At the ωB97M-V//r²SCAN+rVV10 level, the etch step (*Si)3SiF + H2O(g) → (*Si)2SiF(OH) + *SiH (H2O breaking the Si-Si back bond) on mono-H-terminated Si(111), one H per top-layer Si (surface unit cell of 1.15 nm²) (remark: not checked against measurements) shows an adsorption energy of the unreacted molecule (negative = exothermic) of -0.21 eV and a reaction energy referenced to the separated reactants of -0.31 eV.
According to HSE06-D3(BJ)//r²SCAN+rVV10 with a ωB97M-V cluster correction, the etch step (*O)3SiH + HF(g) → (*O)3SiF + H2(g) (HF replacing H) on (101) surface of α-cristobalite SiO$_2$ with a single-silanol density of 4.9 nm⁻² (1.63 nm² supercell) (remark: not checked against measurements) has an adsorption energy of the pre-reaction complex (negative if exothermic) of -0.64 eV, a ΔE (separated reactants → separated products) of -1.38 eV, a ΔE$_{rxn}$ from isolated reactants to adsorbed products (before desorption) of -1.46 eV and an E$_{des}$ of the gaseous product of 0.08 eV.